crystal, system, method, remark, proportion of the valence band edge derived from oxygen states, fraction of Ti character at the bottom of the conduction band
"(Al, Nb) co-doped Ruddlesden-Popper Sr₅Ti₄O₁₃ (1 Al and 1 Nb on Ti sites per 2 formula units)", "lowest in energy of the arrangements tried, cell shape and volume relaxed, space group C2", r²SCAN+rVV10, not checked against measurements, 0.99, 0.95